Computed values

Within PBEsol on rescaled r²SCAN geometries, a free-standing 0.72 nm thick (100) film of Cu (Fm-3m) (4 atomic layers, with 7.8 O atoms/nm² adsorbed in an ordered layer on the top face) (remark: this method missed its lab check on elements' work functions) is found to have a WF (avg. of top and bottom faces) of 4.78 eV.

Within rev-vdW-DF2, atomic oxygen adsorbed as a layer on Pt(111) (cell cross-section 1.29 nm^2) (remark: lies above a mixture of thinner and denser layers in rev-vdW-DF2) is found to have a work function for an areal density of 12.4 adsorbates per nm² of 6.48 eV, a mean Bader charge per adsorbate at 12.4 per nm² of -0.65 e, a work function for an areal density of 13.2 adsorbates per nm² of 6.54 eV and a mean Bader charge per adsorbate at 13.2 per nm² of -0.65 e.

Within rev-vdW-DF2, an adlayer of atomic Br on Al-terminated Al3Ta(110) (1.4 nm² cell) (remark: the surface itself rearranges; at best metastable in rev-vdW-DF2; may be far too high, as forms that rebuild the surface were set aside) is found to have a work function for an areal density of 9.3 adsorbates per nm² of 5.14 eV and a mean Bader charge per adsorbate at 9.3 per nm² of -0.77 e.

Within rev-vdW-DF2//r²SCAN+rVV10, initially bare W(110), after adsorbing 14.2 F per nm² (0.85 nm² cell) (remark: r2SCAN+rVV10 missed its lab check on level shifts) is found to have an E_vac − EF of 5.60 eV and a work function shift with respect to the unmodified surface of 0.60 eV.

an adlayer of RuCp on Ru(10-11) (cell cross-section 0.93 nm^2) was studied in rev-vdW-DF2, where its work function for an areal density of 1.1 adsorbates per nm² equals 4.41 eV, its mean Bader charge per adsorbate at 1.1 per nm² equals 0.10 e, its work function for an areal density of 2.2 adsorbates per nm² equals 4.18 eV, its mean Bader charge per adsorbate at 2.2 per nm² equals 0.02 e, its work function for an areal density of 3.2 adsorbates per nm² equals 4.12 eV and its mean Bader charge per adsorbate at 3.2 per nm² equals -0.02 e.

a C5H4C2H5 adsorbate layer on the iridium (111) surface (cell cross-section 1.03 nm^2) was studied in rev-vdW-DF2 (remark: a forced packing, past saturation), where its work function for an areal density of 3.9 adsorbates per nm² equals 3.57 eV and its mean Bader charge per adsorbate at 3.9 per nm² equals -0.24 e.

A free-standing 0.95 nm diameter [100] nanowire of PtAl (P213) (24 atoms per repeat, as Al12Pt12) was studied in PBEsol on rescaled r²SCAN geometries (remark: this method missed its lab check on elements' work functions), where its electron work function equals 4.73 eV.

Within r²SCAN+rVV10, pseudomorphic V on Cu(100) (3 monolayers) is found to have an E_vac − EF of 5.04 eV, a shortest adlayer–Cu(substrate) interatomic distance, first adlayer of 2.65 Å, a first-layer Bader charge per atom of 0.30 e, an absolute value of the Hirshfeld-projected spin moment per atom, top layer of 0.00 Bohr magnetons and a d-band center (εd) of the topmost layer relative to EF of 0.76 eV.

the RuAl(110) surface carrying 8.0 adsorbed iodine atoms per nm², with no adsorbates beforehand (1.00 nm^2 surface supercell) was studied in RPBE//r²SCAN+rVV10 (remark: r2SCAN+rVV10 missed its lab check on level shifts; r2SCAN+rVV10's magnetism here may be an artefact), where its E_vac − EF equals 3.90 eV and its work function shift with respect to the unmodified surface equals -0.68 eV.

Within RPBE//r²SCAN+rVV10, H-covered Pd(111) at a coverage of 3.8 H atoms/nm², starting from the clean surface (0.79 nm^2 surface supercell) (remark: its electronic state is in doubt; r2SCAN+rVV10 missed its lab check on level shifts; r2SCAN+rVV10's magnetism here may be an artefact) is found to have an E_vac − EF of 5.11 eV and a work function shift with respect to the unmodified surface of 0.08 eV.

Within PBEsol on rescaled r²SCAN geometries, a freestanding 0.16-nm-thick (100)-oriented thin film of Mo (Im-3m, No. 229) (thickness of 1 atomic plane) (remark: this method missed its lab check on elements' work functions; the relaxation wasn't fully converged) is found to have an electron work function of 4.26 eV.

Within rev-vdW-DF2, an adlayer of NO on Al/Ni-terminated NiAl(110) (0.94 nm² cell) is found to have a work function for an areal density of 5.3 adsorbates per nm² of 6.06 eV, a mean Bader charge per adsorbate at 5.3 per nm² of -1.57 e, a work function for an areal density of 13.8 adsorbates per nm² of 6.64 eV, a mean Bader charge per adsorbate at 13.8 per nm² of -0.78 e, a work function for an areal density of 14.9 adsorbates per nm² of 6.35 eV and a mean Bader charge per adsorbate at 14.9 per nm² of -0.65 e.

an adlayer of atomic Mo on Si-terminated tetragonal MoSi2(112) (1.24 nm² cell) was studied in rev-vdW-DF2, where its work function for an areal density of 0.8 adsorbates per nm² equals 4.38 eV, its mean Bader charge per adsorbate at 0.8 per nm² equals 0.06 e, its work function for an areal density of 3.2 adsorbates per nm² equals 3.94 eV, its mean Bader charge per adsorbate at 3.2 per nm² equals 0.05 e, its work function for an areal density of 4.8 adsorbates per nm² equals 3.81 eV and its mean Bader charge per adsorbate at 4.8 per nm² equals 0.08 e.

Cp/Al3Sc(111) (Al/Sc-terminated) (cell cross-section 2.03 nm^2) was studied in rev-vdW-DF2 (remark: the surface itself rearranges; at best metastable in rev-vdW-DF2; a forced packing, past saturation), where its work function for an areal density of 3.9 adsorbates per nm² equals 4.13 eV and its mean Bader charge per adsorbate at 3.9 per nm² equals -0.64 e.

a pseudomorphic Zr overlayer on clean TaC(100) (3-ML overlayer) was studied in r²SCAN+rVV10, where its E_vac − EF equals 4.06 eV, its shortest adlayer–C(substrate) interatomic distance, first adlayer equals 2.30 Å, its first-layer Bader charge per atom equals 0.52 e, its absolute value of the Hirshfeld-projected spin moment per atom, top layer equals 0.52 Bohr magnetons and its d-band center (εd) of the topmost layer relative to EF equals 1.45 eV.

initially bare Ni(111), after adsorbing 9.6 S per nm² (0.62 nm² cell) was studied in r²SCAN+rVV10 (remark: a rebuilt layer, which a real surface needn't reach; its electronic state is in doubt; this method missed its lab check on level shifts), where its E_vac − EF equals 5.02 eV and its work function shift with respect to the unmodified surface equals 0.08 eV.

Within rev-vdW-DF2, CHC* on Al/Rh-terminated RhAl(110) (cell cross-section 1.01 nm^2) (remark: the surface itself rearranges; lies above a mixture of thinner and denser layers in rev-vdW-DF2) is found to have a work function for an areal density of 9.9 adsorbates per nm² of 3.70 eV and a mean Bader charge per adsorbate at 9.9 per nm² of -0.78 e.

Within rev-vdW-DF2, 1,3-cyclohexadiene adsorbed on Rh(111) (1.57 nm² cell, chd: 1,3-cyclohexadiene) is found to have a work function for an areal density of 0.6 adsorbates per nm² of 4.75 eV, a mean Bader charge per adsorbate at 0.6 per nm² of -0.08 e, a work function for an areal density of 1.3 adsorbates per nm² of 4.29 eV, a mean Bader charge per adsorbate at 1.3 per nm² of -0.14 e, a work function for an areal density of 1.9 adsorbates per nm² of 3.98 eV and a mean Bader charge per adsorbate at 1.9 per nm² of -0.20 e.

Within rev-vdW-DF2, the Si-terminated RhSi(011) surface (MnP type, axes b < a < c) with adsorbed Rh atoms (cell cross-section 1.58 nm^2) (remark: the surface itself rearranges; lies above a mixture of thinner and denser layers in rev-vdW-DF2) is found to have a work function for an areal density of 7.6 adsorbates per nm² of 4.77 eV, a mean Bader charge per adsorbate at 7.6 per nm² of -0.43 e, a work function for an areal density of 10.1 adsorbates per nm² of 4.77 eV, a mean Bader charge per adsorbate at 10.1 per nm² of -0.40 e, a work function for an areal density of 15.2 adsorbates per nm² of 4.91 eV and a mean Bader charge per adsorbate at 15.2 per nm² of -0.34 e.

Within rev-vdW-DF2, an adlayer of atomic Br on Si-terminated ZrSi2(021) (axes c < a < b) (0.92 nm² cell) is found to have a work function for an areal density of 1.1 adsorbates per nm² of 4.83 eV, a mean Bader charge per adsorbate at 1.1 per nm² of -0.60 e, a work function for an areal density of 2.2 adsorbates per nm² of 4.69 eV, a mean Bader charge per adsorbate at 2.2 per nm² of -0.60 e, a work function for an areal density of 3.3 adsorbates per nm² of 4.55 eV and a mean Bader charge per adsorbate at 3.3 per nm² of -0.60 e.

pseudomorphic Ir/Pt(100) (3-ML overlayer) was studied in r²SCAN+rVV10 (remark: the program warned about an electronic state), where its E_vac − EF equals 5.60 eV, its shortest adlayer–Pt(substrate) interatomic distance, first adlayer equals 2.75 Å, its first-layer Bader charge per atom equals 0.05 e, its absolute value of the Hirshfeld-projected spin moment per atom, top layer equals 0.00 Bohr magnetons and its d-band center (εd) of the topmost layer relative to EF equals -2.00 eV.

Within rev-vdW-DF2, an adlayer of OH on Hf/N-terminated HfN(100) (1.03 nm² cell) (remark: the program warned about an electronic state) is found to have a work function for an areal density of 7.8 adsorbates per nm² of 4.20 eV, a mean Bader charge per adsorbate at 7.8 per nm² of -0.61 e, a work function for an areal density of 9.7 adsorbates per nm² of 4.36 eV, a mean Bader charge per adsorbate at 9.7 per nm² of -0.60 e, a work function for an areal density of 11.7 adsorbates per nm² of 4.00 eV and a mean Bader charge per adsorbate at 11.7 per nm² of -0.63 e.

SiF* on Ni/Si-terminated NiSi(111) (cell cross-section 1.16 nm^2) was studied in rev-vdW-DF2, where its work function for an areal density of 8.6 adsorbates per nm² equals 6.24 eV, its mean Bader charge per adsorbate at 8.6 per nm² equals 0.09 e, its work function for an areal density of 10.4 adsorbates per nm² equals 6.55 eV, its mean Bader charge per adsorbate at 10.4 per nm² equals 0.10 e, its work function for an areal density of 13.0 adsorbates per nm² equals 6.71 eV and its mean Bader charge per adsorbate at 13.0 per nm² equals 0.08 e.

an adlayer of atomic I on Si-terminated C54-TiSi2(111) (1.36 nm² cell) was studied in rev-vdW-DF2, where its work function for an areal density of 4.4 adsorbates per nm² equals 4.78 eV, its mean Bader charge per adsorbate at 4.4 per nm² equals -0.38 e, its work function for an areal density of 5.1 adsorbates per nm² equals 4.95 eV, its mean Bader charge per adsorbate at 5.1 per nm² equals -0.37 e, its work function for an areal density of 5.9 adsorbates per nm² equals 4.99 eV and its mean Bader charge per adsorbate at 5.9 per nm² equals -0.37 e.

Within RPBE on rescaled r²SCAN geometries, a freestanding 1.78-nm-thick (11-20)-oriented thin film of MoP (P-6m2, No. 187) (thickness of 11 atomic planes) (remark: this method missed its lab check on elements' work functions) is found to have an electron work function of 4.44 eV.

SiH* on Co/Si-terminated CoSi2(110) (cell cross-section 1.21 nm^2) was studied in rev-vdW-DF2, where its work function for an areal density of 7.4 adsorbates per nm² equals 4.63 eV, its mean Bader charge per adsorbate at 7.4 per nm² equals 0.09 e, its work function for an areal density of 9.9 adsorbates per nm² equals 4.52 eV, its mean Bader charge per adsorbate at 9.9 per nm² equals 0.12 e, its work function for an areal density of 10.7 adsorbates per nm² equals 4.51 eV and its mean Bader charge per adsorbate at 10.7 per nm² equals 0.09 e.

pseudomorphic Mo/Re(0001) (2-ML overlayer) was studied in r²SCAN+rVV10, where its E_vac − EF equals 5.04 eV, its shortest adlayer–Re(substrate) interatomic distance, first adlayer equals 2.78 Å, its first-layer Bader charge per atom equals 0.22 e, its absolute value of the Hirshfeld-projected spin moment per atom, top layer equals 0.00 Bohr magnetons and its d-band center (εd) of the topmost layer relative to EF equals -0.02 eV.

one Cr atom on free-standing monolayer 1T-TiS2 with one S vacancy in the upper face (where it lands from above, in a periodic sheet of 47 atoms) was studied in r²SCAN+rVV10, where its φ on the metal-atom side equals 5.26 eV.

Within r²SCAN+rVV10, Ga adatom on porous free-standing graphene lacking one six-atom ring, with 6 in-plane N atoms taking the place of the rim atoms (adsorption site, 66-atom periodic sheet) is found to have a φ on the metal-atom side of 4.04 eV.

A freestanding 4.05-nm-thick (111)-oriented thin film of Au (Fm-3m, No. 225) (thickness of 17 atomic planes) was studied in RPBE on rescaled r²SCAN geometries (remark: this method missed its lab check on elements' work functions), where its electron work function equals 4.97 eV.

A freestanding 0.59-nm-thick (001)-oriented thin film of NbAs (I41md, No. 109) (asymmetric slab of 4 atomic layers, ordered Cl adlayer (8.3 atoms/nm²) on the Nb-terminated top surface) was studied in RPBE on rescaled r²SCAN geometries (remark: this method missed its lab check on elements' work functions), where its WF (avg. of top and bottom faces) equals 5.08 eV.

Within RPBE on rescaled r²SCAN geometries, a freestanding 0.71-nm-thick (110)-oriented thin film of Al (Fm-3m, No. 225) (thickness of 5 atomic planes) (remark: this method missed its lab check on elements' work functions) is found to have an electron work function of 3.94 eV.